Calculated properties

Task: estimate the HSE06 on r2SCAN geometries result for bulk GaAs (F-43m) in which 3.7% of the arsenic sites are occupied by germanium (impurity density 8.1×10²⁰ cm⁻³) (periodic charge-neutral doping, pristine r2SCAN lattice constants, SOC not included) (remark: not checked against measurements).
Answer: valence band maximum relative to the Fermi level 0.263 eV and CBM position above E_F 1.460 eV

Task: estimate the transition-state theory on HSE06-D3(BJ)//r2SCAN+rVV10 result for the reaction O-TaCl4* + SiH4 → O-TaHCl3* + SiH3Cl (ligand swap with a co-reactant; following O-H* + TaCl5 → O-TaCl4* + HCl; the grafted Ta is bonded to one O and one OH of the surface) on hydroxylated α-cristobalite SiO2(101) with 4.9 single silanols per nm² (surface supercell of 1.63 nm²) (remark: not checked against measurements).
Answer: log10 k (s⁻¹) for barrier crossing from the adsorbed state, 300 °C 3.2 and log10 k (s⁻¹) for barrier crossing from the adsorbed state, 400 °C 4.5

Q: What does B3LYP-D4/C-PCM with no outer waters give for [Sb(C2O4)(OH)(H2O)] in aqueous solution (distorted seesaw, singlet, ligand bound by 2 carboxyl O; ligand, in any protonation state: oxalate)?
A: The length of the O–H bond to the most positive H atom is 0.973 Å, the zero point energy E_ZP is 166.6 kJ mol⁻¹ and the CN of Sb is 4.

Task: estimate the scalar-relativistic r2SCAN result for a two-atom system of uncharged Tc and I in free space (collision: head-on, energy: CM frame, electronic state: lowest found) (remark: not checked against measurements; r2SCAN's free Tc atom has a configuration that isn't the lowest in CCSD(T)).
Answer: r_min at 1 eV 1.993 Å, r_min at 3 eV 1.911 Å, r_min at 10 eV 1.744 Å, r_min at 30 eV 1.524 Å and r_min at 100 eV 1.238 Å

Q: What does harmonic transition-state theory on r2SCAN+rVV10//rev-vdW-DF2 give for the loss of one Cl atom from adsorbed AlCl4 to the Al/Ir-terminated IrAl(110) surface, leaving AlCl3* and Cl* (remark: the same calculation in rev-vdW-DF2 missed its lab check on barriers; an earlier saddle may be higher)?
A: The log10(k_f/s⁻¹) at 200 °C is 10.2, the log10(k_f/s⁻¹) at 300 °C is 10.6, the log10(k_f/s⁻¹) at 400 °C is 10.9 and the log10 of the reverse reaction rate per site in s⁻¹ at unit coverages and 300 °C is 5.6.

Task: estimate the r²SCAN result for a substitutional Sc impurity in diamond cubic Si (most stable geometry for each charge state).
Answer: (0/-) level relative to the valence band maximum 0.19 eV, pressure dependence of the (0/-1) level above E_V, d(E_T − E_V)/dP 12 meV/GPa and pressure coefficient of the depth of the (0/-1) charge transition level below the conduction band edge -29 meV/GPa

Task: estimate the r2SCAN+rVV10 result for Ga-substituted m-phase Hf0.5Zr0.5O2 (P21/c) with a Ga cation fraction of 12.5% and a compensating O-vacancy fraction of 3.12% (stress-free, Hf14Zr14Ga4O62 SQS supercell, one configuration).
Answer: mean Born effective charge on Ga atoms 3.49 e, mean Born effective charge on Hf atoms 5.11 e, mean Born effective charge on Zr atoms 5.16 e and mean Born effective charge on O atoms -2.54 e

Q: What does r2SCAN+rVV10 give for the reaction N-H* + AlMe2Cl → N-AlMeCl* + CH4 (first ligand exchange) on β-Si3N4(0001) with mixed NH2 (6.0 per nm²) and NH (6.0 per nm²) termination (surface supercell of 1.50 nm²)?
A: The length of the newly formed Al-N bond in the product is 1.76 Å.

Task: estimate the r2SCAN-D4/SMD//B3LYP-D4 result for Ge-Si bond breaking by HF2⁻(aq) in SiGe modeled as a GeH(OH)2-SiH3 cluster (3 additional explicit water molecules, 1 M etchant, direct pathway without adduct formation) (remark: this method missed its lab check).
Answer: reactant-complex free energy at 25 °C, referenced to the free reactants 9.8 kJ mol⁻¹, Gibbs energy of the first transition state relative to the separated reactants (Ge-F forms, Ge-Si breaks and 2 H transfers, 25 °C) 134.1 kJ/mol, relative Gibbs energy ΔG of the intermediate (bond cleaved, incoming group bound to the central atom, 25 °C, separated reactants as zero) 119.5 kJ mol⁻¹, Gibbs free energy of TS2 (3 H transfers) relative to the separated reactants at 25 °C 111.9 kJ mol⁻¹ and relative Gibbs energy of the post-reaction complex (25 °C, separated reactants as zero) -31.5 kJ mol⁻¹

Q: What does ωB97M-V//ωB97X-D3(BJ) give for the gas-phase ion-pair formation e⁻ + WF6(PMe3) → WF6⁻ + PMe3⁺ + e⁻ (remark: not checked against measurements)?
A: The thermochemical reaction threshold ΔE(0 K) is 5.23 eV.

Task: estimate the r2SCAN-D4//ωB97X-D3(BJ) result for the gas-phase ion-pair formation e⁻ + Ir(allyl)(CO)2 → Ir(allyl)(CO)⁻ + CO⁺ + e⁻ (remark: not checked against measurements).
Answer: thermochemical reaction threshold ΔE(0 K) 15.28 eV

Task: estimate the HSE06 on r2SCAN geometries result for an O atom (bonded to 3 In; 3.31 Å from the defect) at interstitial H (charge +1; as a hydroxyl; nearest metals Ga at 2.4 Å, In at 2.7 Å, Ga at 2.8 Å, In at 2.9 Å and In at 3.1 Å) in amorphous indium gallium oxide with an atomic In:Ga ratio of 1:1 (remark: such values missed their lab check; a learned potential made the glass; includes a lasting rearrangement of the glass).
Answer: nuclear quadrupole coupling constant C_Q of ¹⁷O 4.14 MHz